Calculated properties

When tetragonal HfZr₄N₄ (space group I4/m, tetragonal) is calculated with DFT-r2SCAN, the lattice constant a is 7.180 Å and the lattice constant c is 4.656 Å.
When a gallium dopant on a cobalt site (site 4 of 4) in rhombohedral Co₇Cu (space group R-3m, rhombohedral) (14.3% Ga substitution) is calculated with DFT-r2SCAN, the lattice constant a is 2.537 Å, the lattice constant c is 49.02 Å, the mean distance from the doped site to its 12 nearest neighbours is 2.564 Å and the change in volume per atom is 4.445 %.
When an oxygen dopant on a boron site (next to 5 B and 1 C) in boron carbide (B₁₃C₂) (1 in every 52 substituted) is calculated with DFT-r2SCAN, the lattice constant a is 5.639 Å, the lattice constant c is 12.25 Å, the mean distance from the doped site to its 6 nearest neighbours is 1.898 Å and the change in volume per atom is 0.606 %.
We ran DFT-r2SCAN on a titanium dopant on a hafnium site in tetragonal MgHfBi (space group I4/mmm, tetragonal) (1 in every 10 substituted) and found that its lattice constant a is 4.378 Å, its lattice constant c is 15.02 Å, its mean distance from the doped site to its 12 nearest neighbours is 3.100 Å and its change in volume per atom is -0.760 %.
We ran DFT-r2SCAN on rhombohedral RbNa₂Cu₃P₂ (space group R-3m, rhombohedral) and found that its lattice constant a is 5.317 Å and its lattice constant c is 19.88 Å.
When tetragonal Ru₂RhNi₂Al₅ (space group P4mm, tetragonal) is calculated with DFT-r2SCAN, the lattice constant a is 2.971 Å and the lattice constant c is 14.37 Å.
When tetragonal La₄Cu₄O₄SSe₃ (space group P4mm, tetragonal) is calculated with DFT-PBEsol, the lattice constant a is 5.658 Å and the lattice constant c is 8.563 Å.
When BaCoF6 (space group R-3m) is calculated with DFT-r2SCAN, the lattice constant a is 7.384 Å, the lattice constant c is 7.115 Å, the density is 4.601 g/cm³, the mean distance to the nearest neighbour is 1.966 Å and the shortest distance between two atoms is 1.850 Å.
When monoclinic Zr₂Ir₃In₂ (space group Cm, monoclinic) is calculated with DFT-r2SCAN, the lattice constant a is 7.901 Å, the lattice constant b is 4.565 Å, the lattice constant c is 7.802 Å, the density is 12.39 g/cm³, the mean distance to the nearest neighbour is 2.745 Å and the mean distance from Zr to its 11 nearest neighbours is 2.975 Å.
We ran DFT-r2SCAN on a cadmium dopant on a silver site in cubic MgAg₂In (space group Fm-3m, cubic) (1 in every 16 substituted) and found that its lattice constant a is 6.711 Å, its mean distance from the doped site to its 8 nearest neighbours is 2.965 Å and its change in volume per atom is 0.932 %.
We ran DFT-r2SCAN on In4NP3 (space group Amm2) and found that its lattice constant a is 4.011 Å, its lattice constant b is 8.062 Å and its lattice constant c is 11.36 Å.
We ran DFT-r2SCAN on Ir substituting for Ru in hcp Ru (space group P63/mmc) (1 in 36) and found that its lattice constant a is 2.704 Å, its lattice constant c is 4.265 Å, its mean distance from the doped site to its 12 nearest neighbours is 2.682 Å and its change in volume per atom is 0.139 %.
When a tungsten dopant on a bismuth site in eulytine (bismuth orthosilicate) (1 in every 8 substituted) is calculated with DFT-r2SCAN, the lattice constant a is 10.22 Å, the mean distance from the doped site to its 3 nearest neighbours is 2.022 Å and the change in volume per atom is -2.675 %.
We ran DFT-r2SCAN on tetragonal HfPdIn₂ (space group P4/mmm, tetragonal) and found that its lattice constant a is 3.191 Å and its lattice constant c is 7.613 Å.
When monoclinic ordered In₀.₁₂₅Ga₀.₃₇₅Al₀.₅As (space group C2, monoclinic) is calculated with DFT-HSE06, the lattice constant a is 11.45 Å, the lattice constant b is 11.46 Å, the lattice constant c is 8.102 Å, the density is 4.548 g/cm³, the mean distance to the nearest neighbour is 2.467 Å and the β of the conventional cell is 134.9 °.
When rhombohedral Ta₁₇VN₁₈ (space group R3m, rhombohedral) is calculated with DFT-r2SCAN, the lattice constant a is 8.784 Å and the lattice constant c is 17.23 Å.
When a tellurium dopant on a sulfur site (site 3 of 3) in monoclinic Ta₂WS₅Se (space group Cm, monoclinic) (1 in every 20 substituted) is calculated with r2SCAN+D3(BJ), the lattice constant a is 5.736 Å, the lattice constant b is 9.922 Å, the lattice constant c is 6.493 Å, the mean distance from the doped site to its 3 nearest neighbours is 2.764 Å and the change in volume per atom is 1.874 %.
When Y substituting for In in wurtzite InAs (space group P63mc) (1 in 18) is calculated with DFT-r2SCAN, the lattice constant a is 4.328 Å, the lattice constant c is 7.100 Å, the mean distance from the doped site to its 4 nearest neighbours is 2.763 Å and the change in volume per atom is 1.114 %.
When a sulfur dopant on an oxygen site in orthorhombic CaBiO₂I (space group Cmcm, orthorhombic) (1 in every 12 substituted) is calculated with DFT-r2SCAN, the lattice constant a is 5.849 Å, the lattice constant b is 13.43 Å, the lattice constant c is 5.754 Å, the mean distance from the doped site to its 4 nearest neighbours is 2.579 Å and the change in volume per atom is 3.973 %.
When a selenium dopant on a sulfur site (next to 2 Cd and 2 Zn) in tetragonal ordered Cd₀.₅Zn₀.₅S (space group I-4m2, tetragonal) (1 in every 16 substituted) is calculated with DFT-HSE06, the lattice constant a is 8.030 Å, the lattice constant c is 11.35 Å, the mean distance from the doped site to its 4 nearest neighbours is 2.535 Å and the change in volume per atom is 0.884 %.
We ran DFT-r2SCAN on orthorhombic In₂SnMoO₈ (space group Cmmm, orthorhombic) and found that its lattice constant a is 6.687 Å, its lattice constant b is 6.942 Å and its lattice constant c is 6.397 Å.
We ran DFT-HSE06 on tetragonal calcium tungstate (space group I4₁/amd, tetragonal) and found that its lattice constant a is 7.387 Å and its lattice constant c is 6.683 Å.
When hexagonal Ni₆InSb (space group P-6m2, hexagonal) is calculated with DFT-r2SCAN, the lattice constant a is 5.246 Å and the lattice constant c is 4.205 Å.
When a tin dopant on a bismuth site in a sheet of Bi₂In₂Sb₂Te₉ (1 in every 4 substituted) is calculated with DFT-PBEsol, the lattice constant a is 4.253 Å, the lattice constant b is 11.22 Å, the height between the outermost atoms is 7.415 Å, the mean distance from the doped site to its 6 nearest neighbours is 3.048 Å and the change in area per atom is -0.989 %.
We ran DFT-r2SCAN on an antimony dopant on a ruthenium site in K2NiF4-type distrontium ruthenate (1 in every 5 substituted) and found that its lattice constant a is 3.892 Å, its lattice constant c is 12.74 Å, its mean distance from the doped site to its 6 nearest neighbours is 1.959 Å and its change in volume per atom is 1.716 %.
We ran DFT-r2SCAN on rhombohedral B₇N₅P₂ (space group R3m, rhombohedral) and found that its lattice constant a is 2.741 Å and its lattice constant c is 47.93 Å.
When D019 TiCo₃ is calculated with DFT-PBEsol, the lattice constant a is 5.044 Å, the lattice constant c is 4.079 Å, the density is 8.303 g/cm³, the mean distance to the nearest neighbour is 2.470 Å and the shortest distance between two atoms is 2.452 Å.
We ran DFT-r2SCAN on Ag substituting for Cu in PtCuTe4 (space group P2/m) (1 in 8) and found that its lattice constant a is 5.306 Å, its lattice constant b is 4.006 Å, its lattice constant c is 7.176 Å, its mean distance from the doped site to its 6 nearest neighbours is 2.871 Å and its change in volume per atom is 0.795 %.
When tetragonal SrPtGa₃ (space group I4mm, tetragonal) is calculated with DFT-r2SCAN, the lattice constant a is 4.381 Å and the lattice constant c is 10.64 Å.
We ran DFT-r2SCAN on a nickel dopant on an aluminum site in A15 triniobium aluminide (space group Pm-3n, cubic) (1 in every 8 substituted) and found that its lattice constant a is 5.169 Å, its mean distance from the doped site to its 12 nearest neighbours is 2.867 Å and its change in volume per atom is -0.812 %.
When a sodium dopant on a potassium site in monoclinic K₂P₂O₅F₂ (space group C2/c, monoclinic) (1 in every 8 substituted) is calculated with DFT-HSE06, the lattice constant a is 12.81 Å, the lattice constant b is 7.818 Å, the lattice constant c is 7.202 Å, the mean distance from the doped site to its 7 nearest neighbours is 2.710 Å and the change in volume per atom is -2.111 %.
When cubic MgCu₄Bi (space group F-43m, cubic) is calculated with DFT-r2SCAN, the lattice constant a is 7.161 Å.